Computed values

Ba3(BO3)2 (space group Pnnm) by r2SCAN => heat of formation -2.96 eV atom⁻¹